DFT results

Formula & Space group & System & Method & Remark & Result \\
\hline
beta-Si3N4 & P63/m & Ti on Si's site, neutral, averaged over directions & r2SCAN + T-matrix and Boltzmann transport & this method missed its lab check; this method makes the pure crystal's conductivity far too high; a defect's relative effect may be much too large & threshold defect concentration (lowering the lattice thermal conductivity at 300 K by 10%) 7.5e+18 cm⁻³; threshold defect concentration (lowering the lattice thermal conductivity at 300 K by 50%) 1.1e+20 cm⁻³ \\
Si (silicon) & - & substitutional cobalt impurity (Co$_{\mathrm{Si}}$), charge +1, no free-carrier scattering & PBEsol (partly with r2SCAN force constants) + T-matrix and Boltzmann transport & the same calculation in r2SCAN missed its lab check on dopants that give free carriers; from a small supercell, whose images affect the defect strongly; sensitive to a small gap between the defect's levels & threshold defect concentration (lowering the lattice thermal conductivity at 300 K by 10%) 7.5e+18 cm⁻³; threshold defect concentration (lowering the lattice thermal conductivity at 300 K by 50%) 1.5e+20 cm⁻³ \\
wurtzite AlN & P63mc & H on N's site, charge +2, no free-carrier scattering, averaged over directions & r2SCAN + T-matrix and Boltzmann transport & this method missed its lab check on dopants that give free carriers; the defect's scattering is probably a little low & threshold defect concentration (lowering the lattice thermal conductivity at 300 K by 10%) 5.6e+18 cm⁻³; threshold defect concentration (lowering the lattice thermal conductivity at 300 K by 50%) 8.8e+19 cm⁻³ \\
ZnInGaO$_{4}$ (indium gallium zinc oxide) & #160 & arsenic dopant on an indium site (As$_{\mathrm{In}}$), ordered model, charge +2, no free-carrier scattering, averaged over directions & PBEsol (partly with r2SCAN force constants) + T-matrix and Boltzmann transport & the same calculation in r2SCAN missed its lab check on dopants that give free carriers; the defect's scattering is probably a little low; the real, disordered material conducts heat much less well & threshold defect concentration (lowering the lattice thermal conductivity at 300 K by 10%) 6.6e+19 cm⁻³ \\
alpha-aluminium oxide & #167 & bromine dopant on an oxygen site (Br$_{\mathrm{O}}$), charge +1, no free-carrier scattering, averaged over directions & HSE06 (partly with r2SCAN force constants) + T-matrix and Boltzmann transport & the same calculation in r2SCAN missed its lab check on dopants that give free carriers; the defect's scattering is probably a little low & threshold defect concentration (lowering the lattice thermal conductivity at 300 K by 10%) 2.5e+19 cm⁻³; threshold defect concentration (lowering the lattice thermal conductivity at 300 K by 50%) 4.1e+20 cm⁻³ \\
GaAs (gallium(III) arsenide) & - & carbon dopant on a gallium site (C$_{\mathrm{Ga}}$), charge -1, no free-carrier scattering & r2SCAN + T-matrix and Boltzmann transport & this method missed its lab check on dopants that give free carriers; the defect's scattering is probably a little low & threshold defect concentration (lowering the lattice thermal conductivity at 300 K by 10%) 8.1e+18 cm⁻³; threshold defect concentration (lowering the lattice thermal conductivity at 300 K by 50%) 1e+20 cm⁻³ \\
4H-silicon carbide & - & gold dopant on a carbon site (Au$_{\mathrm{C}}$), 4H polytype, hexagonal (h) C site, charge +1, no free-carrier scattering, averaged over directions & HSE06 (partly with r2SCAN force constants) + T-matrix and Boltzmann transport & the same calculation in r2SCAN missed its lab check on dopants that give free carriers; the defect's scattering is probably a little low; from a small supercell, whose images affect the defect strongly & threshold defect concentration (lowering the lattice thermal conductivity at 300 K by 10%) 1.1e+18 cm⁻³; threshold defect concentration (lowering the lattice thermal conductivity at 300 K by 50%) 1.4e+19 cm⁻³ \\
zinc-blende aluminium phosphide & - & P vacancy, charge +3, no free-carrier scattering & PBEsol (partly with r2SCAN force constants) + T-matrix and Boltzmann transport & the same calculation in r2SCAN missed its lab check on dopants that give free carriers; the defect's scattering is probably a little low; a lower structure may have been missed; this charge state may not be the stable one & threshold defect concentration (lowering the lattice thermal conductivity at 300 K by 10%) 3.6e+18 cm⁻³; threshold defect concentration (lowering the lattice thermal conductivity at 300 K by 50%) 5e+19 cm⁻³ \\
MgO & Fm-3m & Ge on Mg's site, neutral & r2SCAN + T-matrix and Boltzmann transport & this method missed its lab check & threshold defect concentration (lowering the lattice thermal conductivity at 300 K by 10%) 2.9e+19 cm⁻³; threshold defect concentration (lowering the lattice thermal conductivity at 300 K by 50%) 4.7e+20 cm⁻³ \\
C (carbon) & #227 & substitutional silver impurity (Ag$_{\mathrm{C}}$), neutral, 3 unpaired electrons & HSE06 (partly with r2SCAN force constants) + T-matrix and Boltzmann transport & the same calculation in r2SCAN missed its lab check; leaves out scattering by the defect's spin or reorientation; from a small supercell, whose images affect the defect strongly & threshold defect concentration (lowering the lattice thermal conductivity at 300 K by 10%) 1.4e+18 cm⁻³; threshold defect concentration (lowering the lattice thermal conductivity at 300 K by 50%) 2e+19 cm⁻³ \\
Ge (germanium) & - & substitutional vanadium impurity, charge -1, 2 unpaired electrons, no free-carrier scattering & HSE06 (partly with r2SCAN force constants) + T-matrix and Boltzmann transport & the same calculation in r2SCAN missed its lab check on dopants that give free carriers; leaves out scattering by the defect's spin or reorientation; from a small supercell, whose images affect the defect strongly & threshold defect concentration (lowering the lattice thermal conductivity at 300 K by 10%) 9.4e+18 cm⁻³; threshold defect concentration (lowering the lattice thermal conductivity at 300 K by 50%) 1.9e+20 cm⁻³ \\
zinc-blende AlAs & F-43m & C on As's site, charge -1, no free-carrier scattering & PBEsol (partly with r2SCAN force constants) + T-matrix and Boltzmann transport & the same calculation in r2SCAN missed its lab check on dopants that give free carriers; the defect's scattering is probably a little low & threshold defect concentration (lowering the lattice thermal conductivity at 300 K by 10%) 8.5e+18 cm⁻³; threshold defect concentration (lowering the lattice thermal conductivity at 300 K by 50%) 1.3e+20 cm⁻³ \\
zinc-blende boron phosphide & #216 & tin dopant on a phosphorus site (Sn$_{\mathrm{P}}$), charge -1, no free-carrier scattering & HSE06 (partly with r2SCAN force constants) + T-matrix and Boltzmann transport & the same calculation in r2SCAN missed its lab check on dopants that give free carriers & threshold defect concentration (lowering the lattice thermal conductivity at 300 K by 10%) 1e+18 cm⁻³; threshold defect concentration (lowering the lattice thermal conductivity at 300 K by 50%) 2.7e+19 cm⁻³ \\
cassiterite (stannic oxide) & - & carbon dopant on a tin site (C$_{\mathrm{Sn}}$), neutral, C relaxed off the site, like an interstitial beside a vacancy, averaged over directions & HSE06 (partly with r2SCAN force constants) + T-matrix and Boltzmann transport & the same calculation in r2SCAN missed its lab check & threshold defect concentration (lowering the lattice thermal conductivity at 300 K by 10%) 7e+18 cm⁻³; threshold defect concentration (lowering the lattice thermal conductivity at 300 K by 50%) 9.9e+19 cm⁻³ \\
GaP (gallium(III) phosphide) & - & tungsten dopant on a gallium site (W$_{\mathrm{Ga}}$), charge -1, no free-carrier scattering & r2SCAN + T-matrix and Boltzmann transport & this method missed its lab check on dopants that give free carriers; the defect's scattering is probably a little low & threshold defect concentration (lowering the lattice thermal conductivity at 300 K by 10%) 3.2e+18 cm⁻³; threshold defect concentration (lowering the lattice thermal conductivity at 300 K by 50%) 5.1e+19 cm⁻³ \\
zinc-blende GeSi & #216 & calcium dopant on a silicon site (Ca$_{\mathrm{Si}}$), ordered model, neutral, Ca relaxed off the site & r2SCAN + T-matrix and Boltzmann transport & this method missed its lab check; rough, as its electronic state depends on the k-points; the real, disordered material conducts heat much less well; rough, as an atom is too loosely held to be harmonic; sensitive to a small gap between the defect's levels & threshold defect concentration (lowering the lattice thermal conductivity at 300 K by 10%) 8.9e+17 cm⁻³; threshold defect concentration (lowering the lattice thermal conductivity at 300 K by 50%) 1.5e+19 cm⁻³ \\
beta-gallia & #12 & sulfur dopant on an oxygen site (S$_{\mathrm{O}}$), threefold (two octahedral Ga neighbors) O site, neutral, averaged over directions & r2SCAN + T-matrix and Boltzmann transport & this method missed its lab check & threshold defect concentration (lowering the lattice thermal conductivity at 300 K by 10%) 1.5e+20 cm⁻³ \\
InP (indium(III) phosphide) & - & scandium dopant on an indium site (Sc$_{\mathrm{In}}$), neutral & r2SCAN + T-matrix and Boltzmann transport & this method missed its lab check & threshold defect concentration (lowering the lattice thermal conductivity at 300 K by 10%) 5.1e+18 cm⁻³; threshold defect concentration (lowering the lattice thermal conductivity at 300 K by 50%) 6.8e+19 cm⁻³ \\
ZnO (zinc(II) oxide) & - & silicon dopant on a zinc site (Si$_{\mathrm{Zn}}$), charge +2, no free-carrier scattering, averaged over directions & r2SCAN + T-matrix and Boltzmann transport & this method missed its lab check on dopants that give free carriers; the defect's scattering is probably a little low & threshold defect concentration (lowering the lattice thermal conductivity at 300 K by 10%) 2.2e+19 cm⁻³; threshold defect concentration (lowering the lattice thermal conductivity at 300 K by 50%) 3.2e+20 cm⁻³ \\
BN & F-43m & interstitial F, charge +1, no free-carrier scattering & HSE06 (partly with r2SCAN force constants) + T-matrix and Boltzmann transport & the same calculation in r2SCAN missed its lab check on dopants that give free carriers; the defect's scattering is probably a little low; from a small supercell, whose images affect the defect strongly & threshold defect concentration (lowering the lattice thermal conductivity at 300 K by 10%) 9.1e+18 cm⁻³; threshold defect concentration (lowering the lattice thermal conductivity at 300 K by 50%) 1.4e+20 cm⁻³ \\
monoclinic hafnium dioxide & - & calcium dopant on a hafnium site (Ca$_{\mathrm{Hf}}$), charge -2, no free-carrier scattering, averaged over directions & PBEsol (partly with r2SCAN force constants) + T-matrix and Boltzmann transport & the same calculation in r2SCAN missed its lab check on dopants that give free carriers; the defect's scattering is probably a little low; the host's anharmonic force constants fit less well than usual & threshold defect concentration (lowering the lattice thermal conductivity at 300 K by 10%) 7.9e+19 cm⁻³ \\
InAs (indium(III) arsenide) & - & sulfur dopant on an arsenic site (S$_{\mathrm{As}}$), charge +1, no free-carrier scattering & HSE06 (partly with r2SCAN force constants) + T-matrix and Boltzmann transport & the same calculation in r2SCAN missed its lab check on dopants that give free carriers; the defect's scattering is probably a little low & threshold defect concentration (lowering the lattice thermal conductivity at 300 K by 10%) 5.7e+19 cm⁻³; threshold defect concentration (lowering the lattice thermal conductivity at 300 K by 50%) 9.9e+20 cm⁻³ \\